Computed values

Crystal, Symmetry, Case, Theory, Result
tetragonal BaCu9Ge4, I4/mcm, -, PBEsol, mean energy of a set of vacancies 0.58 eV
Si2(CN2)N2, Aea2, O on N's site, the study of a defect in HSE06 (with r²SCAN+rVV10's lattice and size correction), "defect's acceptor level by HSE06, above the valence-band top 3.90 eV; defect's deepest level by HSE06, from the nearer band edge 2.83 eV; dopant donor level below the conduction-band bottom, by HSE06 2.98 eV"
cubic Sr6In2O, Fm-3m, -, r²SCAN, largest atomic moment 0.09 μB; magnetisation 0.05 T; size of the spin polarisation at Fermi level 28 %
MoTe7S8O32, P1, no spin, r²SCAN, formation energy -1.09 eV per atom